Computed values

BEEF-vdW + harmonic transition-state theory on rescaled rev-vdW-DF2 geometries and vibrations gives inward diffusion of N at the Mo(111) surface (the most weakly bound atom of an adsorbed layer of 9.7 N atoms/nm² (5 per cell), with the others left on the surface, from its most stable site up to 2.15 Å deep to that 2.15 to 4.3 Å deep) (remark: not checked against measurements; the layer reconstructs the surface, and other reconstructions may be lower; metastable, as a structure with one of the layer's atoms under the surface lies lower; a whole plane shifted sideways, so it may depend on the slab's size; a lower minimum on the outer side makes the barrier from there higher; the saddle leads to a state with another adatom moved) a log10 of the rate coefficient in 1/s at 200 °C of 1.3, a log10 of the rate coefficient in 1/s at 300 °C of 3.3 and a log10 of the rate coefficient in 1/s at 400 °C of 4.8.

r²SCAN gives a Ga atom (bonded to 4 O; 3.39 Å from the defect) at an O vacancy (charge 0; the missing O was bonded to 1 Ga and 3 Zn; nearest metals Zn at 1.6 Å, Ga at 1.7 Å, Zn at 2.3 Å, Zn at 2.5 Å and In at 3.2 Å) in amorphous mixed oxide of indium, gallium and zinc in the atomic proportions 3:2:1 (remark: not checked against measurements; a learned potential made the glass; with the core hole its sign may differ) a ΔE_B(Ga 1s, initial state) with respect to the pristine-film Ga average of -0.09 eV and a ΔE_B(Ga 1s, initial state) with respect to the same site in the defect-free cell of 0.19 eV.

r2SCAN (VASP) gives Mg solute atom at an Cd lattice site near the I2 SF on (0001) of CdSe (space group P6_3mc) (charge 0) a relaxation volume at a bulk-like site far from the fault plane of -5.6 Å3.

rev-vdW-DF2 predicts that the band of the antisymmetric C-H stretch of CH3 bonded to Si (the higher in wavenumber of 2 such; 2 modes per cell) at the reacting site after the step SiMe3(NMe2) → SiMe3* + NMe2* on bare Al(111) surface (1.1 nm² cell) (remark: such values missed their lab check in r2SCAN+rVV10; the product may have lower forms) has an intensity-weighted band centre (harmonic) of 3032 1/cm.

HSE06 on r2SCAN geometries predicts that an O atom (bonded to 1 In and 2 Zn; to 1 In and 3 Zn without the defect; 3.37 Å from the defect) at an O vacancy (charge +2; the missing O was bonded to 3 In and 1 Zn; nearest metals In at 2.3 Å, In at 2.4 Å, In at 2.7 Å, Zn at 2.8 Å and Zn at 3.2 Å) in amorphous InZnO_x (In/Zn = 1/5) (remark: such values missed their lab check; a learned potential made the glass) has a ¹⁷O QCC (C_Q) of 3.18 MHz.

r²SCAN gives a Si dopant on a La site in hexagonal La2O3 (net spin 1 μB at charge 0 and 0 μB at charge -1, in a metastable form at charge -1) (remark: one charge is never the lowest (negative U); depends on the cell's size; from an extrapolated curve; such barriers missed their lab check, and real ones can be far lower) an electron capture barrier E_b (classical, CCD, initial charge state q = 0) of 0.10 eV and an E_b (Marcus), electron capture, q = 0 of 0.10 eV.

ωB97X-D3(BJ) gives the ligand-exchange pathway from MoOF4 + SiCl4 to MoOClF3 + SiCl3F in the gas phase a ΔS_rxn at 298 K and 1 bar of 22.7 J/(mol K) and a ZPE contribution to the enthalpy of reaction of 0.7 kJ/mol.

LC-ωPBE-D3(BJ)/SMD//B3LYP-D4 predicts that the aqueous reaction Br2 + Si2H6 → SiH3Br + SiH3Br (undissociated molecules at 1 mol/L in pure water, no explicit solvent) (remark: checked against only a few measurements) has a ΔG_rxn at 25 °C of -274.3 kJ/mol.